| Crystal | Symmetry | System | Method | Remark | Result |
|---|---|---|---|---|---|
| Ni(dmap) adsorbed on Si-terminated NiSi2(111) | - | dmap: 1-dimethylamino-2-propoxide | rev-vdW-DF2 | - | net Bader charge on the adsorbate -0.83 e; work function change on adsorption (one adsorbate per 1.15 nm²) -1.18 eV; highest harmonic wavenumber of the adsorbate 3042 cm-1 |
| gas-phase dissociation HfCl3(NiPr2)⁺ → HfCl3 + NiPr2⁺ (rearranged) | - | - | ωB97M-V//ωB97X-D3(BJ) | not checked against measurements | dissociation energy at 0 K 1.19 eV |
| alpha-quartz silica | - | Re-on-Si substitution, net spin 4 μB at charge -1 and 3 μB at charge -2, in a metastable form at charge -1 | DFT-r2SCAN | a lower electronic state was found; such values missed their lab check | relaxation energy (charge -1, from the geometry of charge -2) 2.77 eV |
| the reaction CH3C(C)(CH3)NH2* → CH3C(C)CH3* + NH2* on Rh(111) | - | - | harmonic transition-state theory on optB88-vdW//rev-vdW-DF2 | the same calculation in rev-vdW-DF2 missed its lab check on barriers | log10 of the forward rate constant in s⁻¹ (200 °C) 5.5; log10 of the forward rate constant in s⁻¹ (300 °C) 7.2; log10 of the forward rate constant in s⁻¹ (400 °C) 8.3; log10 of the backward rate constant in s⁻¹ (300 °C, per site at unit coverages) 3.7 |
| aluminum nitride | - | N–N complex (Nᵢ–Nᵢ), charge +2, atom: N with 2 N at 1.28 to 1.37 Å and 1 Al at 1.87 Å, part of the defect | HSE06 ΔSCF on r²SCAN geometries | such values missed their lab check | core-level N 1s binding-energy shift (relative to the perfect crystal) 5.99 eV |
| silicon | Fd3̄m, No. 227 | Si-site Ga impurity at the 90-degree Shockley partial dislocation, Burgers vector 1/6⟨112⟩, line along ⟨110⟩, glide plane (111), core structure: glide set, with the single-period reconstruction, one defect per 15.4 Å of line | dielectric-dependent r²SCAN hybrid on r²SCAN geometries | the same calculation in r2SCAN missed its lab check | binding energy to the dislocation (positive if they attract, charge -1) 0.37 eV |
| freestanding anatase-phase (I41/amd) TiO₂ nanosheet with (001) faces and 6 cation layers | - | 2×2 cell, with 6 H2O taken up on each face per 57 Å² cell | r²SCAN+rVV10 | not checked against measurements | surface stress along the cell's 7.55 Å edge (positive if tensile) 1.09 N/m; surface stress perpendicular to the cell's 7.55 Å edge (positive if tensile) -0.06 N/m; magnitude of the shear surface stress along the cell's 7.55 Å edge 0.12 N/m |
| migration of the O atom deeper into Pd at its (100) surface | - | 1.6 O atoms/nm², from its most stable site on the surface to that up to 2.15 Å deep | BEEF-vdW + harmonic transition-state theory on rescaled rev-vdW-DF2 geometries and vibrations | - | log10 of the rate constant in s⁻¹ (200 °C) 0.5; log10 of the rate constant in s⁻¹ (300 °C) 2.6; log10 of the rate constant in s⁻¹ (400 °C) 4.1 |
| amorphous mixed oxide of indium, gallium and zinc in the atomic proportions 3:2:1 | - | O atom (bonded to 1 In, 1 Ga and 2 Zn at 1.85 to 2.39 Å), defect-free, quenched sample 1 | HSE06 on r²SCAN geometries | such values missed their lab check; a learned potential made the glass | quadrupole coupling C_Q of ¹⁷O -2.70 MHz |
| pristine Si₀.₅Ge₀.₅(100) with tilted dimers in a p(2×2) arrangement | - | reaction Ge2H6 → GeH2* + H* + GeH3* (in which further bonds part too), 1.22 nm² cell, gas at 10 Pa | transition-state theory on r²SCAN+rVV10 | this method missed its lab check on sticking probabilities; a lower path may exist; one random arrangement of the alloy; other bonds change too; with estimated vibrations | log10 of the net rate per site in s⁻¹, ignoring competing reactions (150 °C) -0.4; log10 of the net rate per site in s⁻¹, ignoring competing reactions (250 °C) -0.4; log10 of the net rate per site in s⁻¹, ignoring competing reactions (350 °C) -0.4; log10 of the net rate per site in s⁻¹, ignoring competing reactions (450 °C) -0.4 |
| bare (100) face of W | - | one impact of a neutral 8 eV He atom, incident along the normal, on a line that passes 0.35 Å from W 1.5 Å below the top and 1.87 Å from W 3.1 Å below the top, slab at 0 K, depths below the host's highest atom, negative above it | r²SCAN molecular dynamics | one trajectory, not a mean | distance from the projectile to its nearest atom (at 0.7 fs) 3.50 Å; distance from the projectile to its nearest atom (at 4 fs) 3.01 Å; distance from the projectile to its nearest atom (at 7.5 fs) 2.59 Å; distance from the projectile to its nearest atom (at 11.1 fs) 2.27 Å; distance from the projectile to its nearest atom (at 15.2 fs) 1.74 Å; distance from the projectile to its nearest atom (at 20 fs) 1.35 Å |
| the gas-phase dissociation Htriaz → (CH3)2CHNHNNC(CH3)2 + H | - | parent molecule: 1,3-diisopropyltriazene | B2GP-PLYP-D3(BJ)//ωB97X-D3(BJ) | not checked against measurements | bond dissociation energy at 0 K 3.28 eV |